CH3CNHCH3 adsorbed on Ru(10-15) by r²SCAN+rVV10//rev-vdW-DF2 (remark: the same calculation in rev-vdW-DF2 missed its lab check) → formation energy (against CH4(g), NH3(g) and H2(g)) 1.64 eV